Computed values

According to HISS, a Si vacancy near the interface of HfO2/SiO2 on Si(001) (7.2 Å into the Si from interface 1, the upper (001) face of Si against SiO2, at a site bonded to 4 Si) (remark: one site in one model; shallow levels aren't counted; a nearby site is lower; a lower state of another sort isn't counted; the defect moves or rebonds away from this site) has a charge state of lowest formation energy with EF at the silicon valence band edge of 1 e and an equilibrium charge state at EF = EC in Si of -2 e. At the TASK level, a regular Si-Si bond with added N near the interface of Si₄O₅N₂ on Si(001) (located in Si, interface 1 at a distance of 1.0 Å) (remark: one site in one model; shallow levels aren't counted) shows a charge state of lowest formation energy with EF at the silicon valence band edge of 0.00 e and an equilibrium charge state at EF = EC in Si of -1 e. At the r2SCAN meta-GGA level, the Si3≡Si• center with its central Si replaced by B near the interface between HfO₂ and Si(001) (d = 0.7 Å into Si, interface 2: lower Si(001)/HfO₂) (remark: one site in one model; shallow levels aren't counted) shows a charge state of lowest formation energy with EF at the silicon valence band edge of 0.00 e and an equilibrium charge state at EF = EC in Si of -1 e. According to HISS, Pt on Si's site with added H near the interface of Si3N4 on Si(001) (3.9 Å into the Si from interface 1) (remark: one site in one model; shallow levels aren't counted) has a charge state of lowest formation energy with EF at the silicon valence band edge of 1 e and an equilibrium charge state at EF = EC in Si of -1 e. According to TASK, B on Si's site with added H near the interface of SiO2 on Si(001) (model 2) (2.8 Å into the Si from interface 1) (remark: one site in one model; shallow levels aren't counted) has a charge state of lowest formation energy with EF at the silicon valence band edge of 0.00 e and an equilibrium charge state at EF = EC in Si of -1 e. At the HSE06 hybrid DFT level, H interstitial near the Si(001) interface with Al₂O₃ (within amorphous Al₂O₃, 0.8 Å from interface 2 (Si (001), lower face, against Al₂O₃), bonding to 1 O for Q = +1 and to 1 Si for Q = -1) (remark: one site in one model; shallow levels aren't counted; its depth differs with its charge) shows a charge state of lowest formation energy with EF at the silicon valence band edge of 1 e and an equilibrium charge state at EF = EC in Si of -1 e.